Computed values

| crystal | space group | case | theory | remark | result |
|---|---|---|---|---|---|
| Ta4AlW5 | P4/mmm | ε_biax = +2.4% in the (100) plane | MS1 | - | density of states N(E) averaged over approximately EF ± 0.2 eV 0.768 states/eV per atom |
| Co3IrGe4 | C2/m | - | WC | - | density of states N(E) averaged over approximately EF ± 0.2 eV 0.551 states/eV per atom |
| Nb5CoZn4 | P4/mmm | on the lattice of Hf5CoZn4 | HSE06 | - | density of states N(E) averaged over approximately EF ± 0.2 eV 0.602 states/eV per atom; degree of spin polarisation around EF -3.36 %; largest on-site spin moment 2.071 μ_B |
| La2Zn2Cu | C2/m | - | PBEsol | - | density of states N(E) averaged over approximately EF ± 0.2 eV 0.801 states/eV per atom |
| A15 Ta3Au | - | - | r2SCAN | - | density of states N(E) averaged over approximately EF ± 0.2 eV 1.383 states/eV per atom |
| A15 Cr3Pt | Pm-3n | - | HSE06 | - | density of states N(E) averaged over approximately EF ± 0.2 eV 1.079 states/eV per atom |
| Lu | P63/mmc | +1.5% uniaxial strain along [11-20] | HSE06 | - | density of states N(E) averaged over approximately EF ± 0.2 eV 1.548 states/eV per atom; Fermi velocity averaged over the Fermi surface 3.174 10⁵ m/s; strain energy 1.196 meV/atom; uniaxial tensile stress (negative in compression) 0.889 GPa |
| NbRu2Zn | Fm-3m | - | r2SCAN-L | - | density of states N(E) averaged over approximately EF ± 0.2 eV 0.879 states/eV per atom; Fermi velocity averaged over the Fermi surface 3.516 10⁵ m/s |
| CoAu3Sn4 | P-3m1 | - | HSE06 | - | density of states N(E) averaged over approximately EF ± 0.2 eV 0.328 states/eV per atom |
| Au2AgSb | P4/mmm | - | BLYP | - | density of states N(E) averaged over approximately EF ± 0.2 eV 0.362 states/eV per atom; Fermi velocity averaged over the Fermi surface 9.311 10⁵ m/s; elastic stiffness constant C11 78.36 GPa; elastic stiffness constant C12 57.47 GPa; elastic stiffness constant C13 70.40 GPa; elastic stiffness constant C33 86.43 GPa |
| B4AlP3Sb2 | Imm2 | - | PBEsol | - | density of states N(E) averaged over approximately EF ± 0.2 eV 0.172 states/eV per atom |
| Ru3Pt | Imm2 | in the unit cell of Ru3Ni | r2SCAN+rVV10 | - | density of states N(E) averaged over approximately EF ± 0.2 eV 0.912 states/eV per atom; Fermi velocity averaged over the Fermi surface 4.491 10⁵ m/s |
| Sr2Pt3LiAs4 | P-4m2 | in the unit cell of Sr2Pt3LiSb4 | LDA | doubtful | density of states N(E) averaged over approximately EF ± 0.2 eV 0.381 states/eV per atom |
| B11 TiAg | P4/nmm | -0.8% strain applied along the [110] axis | rev-vdW-DF2 | - | density of states N(E) averaged over approximately EF ± 0.2 eV 0.549 states/eV per atom |
| Ba2TiBiSe6 | R-3 | in the unit cell of Sr2TiBiSe6 | HSE06 | doubtful: the average over energy may be far from the value at the Fermi level itself, and can even change the other way | density of states N(E) averaged over approximately EF ± 0.2 eV 0.460 states/eV per atom |
| SrYMg4Co2 | Amm2 | - | HSE06 | doubtful: a missing or small moment may come from starting with too little spin, or none | density of states N(E) averaged over approximately EF ± 0.2 eV 0.597 states/eV per atom |
| PdTiNi2Ge2 | P-6m2 | in the unit cell of PdCoNi2Ge2 | rVV10 | - | density of states N(E) averaged over approximately EF ± 0.2 eV 0.698 states/eV per atom |
| Ta4VW | C2/m | sheared by +0.75% between the [010] and [001] axes | LDA | - | density of states N(E) averaged over approximately EF ± 0.2 eV 1.240 states/eV per atom |
| Pd3Ge | Fm-3m | - | LDA | - | density of states N(E) averaged over approximately EF ± 0.2 eV 0.447 states/eV per atom; Fermi velocity averaged over the Fermi surface 7.538 10⁵ m/s |
| TaCo2 | Fd-3m | - | r2SCAN | - | density of states N(E) averaged over approximately EF ± 0.2 eV 0.809 states/eV per atom; degree of spin polarisation around EF 18.29 %; largest on-site spin moment 1.391 μ_B |
| TiAgCuAl | F-43m | - | SCAN | - | density of states N(E) averaged over approximately EF ± 0.2 eV 0.438 states/eV per atom; Fermi velocity averaged over the Fermi surface 4.907 10⁵ m/s |
| Zr3MoSe6 | R-3 | - | PBEsol | - | density of states N(E) averaged over approximately EF ± 0.2 eV 0.502 states/eV per atom; degree of spin polarisation around EF -11.40 %; largest on-site spin moment 0.878 μ_B |
| NaCl-type uranium monoantimonide | - | - | PBEsol | - | density of states N(E) averaged over approximately EF ± 0.2 eV 3.700 states/eV per atom; Fermi velocity averaged over the Fermi surface 0.896 10⁵ m/s; degree of spin polarisation around EF 86.12 %; elastic stiffness constant C11 205.9 GPa; elastic stiffness constant C12 16.19 GPa; elastic stiffness constant C44 -8.29 GPa |
| indium monobismuthide (InBi) | P-6m2 | +2% strain applied along the [0001] axis | WC | doubtful: the k-mesh, or the interpolation on it, may be too coarse | density of states N(E) averaged over approximately EF ± 0.2 eV 0.541 states/eV per atom |